Simulation summary

Task: estimate the r2SCAN+U result for cubic W4O7 (Fd-3m) (temperature: 300).
Answer: r2SCAN+U four-phonon scattering fraction for heat-carrying modes at 300 K 9 % and Λ_50 (r2SCAN+U phonon BTE, 300 K) 148.4 nm